First-principles data

crystal, case, theory, remark, ΔBE(Zn 2p) relative to the Zn mean in the defect-free film [eV]
amorphous InGaZnO4, "Zn atom (neighbours O at 1.89, 2.01 and 2.10 Å; H at 1.66 Å; nearest metal Ga at 3.02 Å; 1.66 Å from the defect) at an O vacancy holding one H (charge -1; as H on metal; the missing O was bonded to 1 Ga and 2 Zn; nearest metals Ga at 1.8 Å, Zn at 2.1 Å, In at 2.5 Å, Zn at 3.0 Å and Zn at 3.4 Å)", r2SCAN ΔSCF, "not checked against measurements; a learned potential made the glass; metals trap two of the electrons, and in HSE06 such forms are almost never as stable as charge +1; includes a lasting rearrangement of the glass; without the cell's charged background, about 0.2 eV higher per unit of positive charge", 0.49